Computed values

[transition-state theory on rev-vdW-DF2//r2SCAN+rVV10 (no better than guessing on published processes)] clean Ru(0001) compared with amorphous SiO2 with an OH density of 4.1 nm⁻², initial uptake of Mo(C6H6)2 with no inhibitor, P_prec = 10 Pa (remark: this method missed its lab check on sticking probabilities; first steps on ideal surfaces, not a film's selectivity; one patch of a glass that a learned potential made; the limits are for a further step that takes 1 s or no time; the slab has a lower form; this approach missed its lab check on selectivity; uptake on Ru(0001) may be too high; uptake on SiO2 may be too low): lower bound on log10(r_uptake on Ru(0001) / r_uptake on SiO2) at 150 °C = 4.5, lower bound on log10(r_uptake on Ru(0001) / r_uptake on SiO2) at 250 °C = 4.5, lower bound on log10(r_uptake on Ru(0001) / r_uptake on SiO2) at 350 °C = 4.4, upper limit of log10 of the uptake rate on Ru(0001) over that on SiO2 at 150 °C = 7.9, upper limit of log10 of the uptake rate on Ru(0001) over that on SiO2 at 250 °C = 9.8, upper limit of log10 of the uptake rate on Ru(0001) over that on SiO2 at 350 °C = 11.1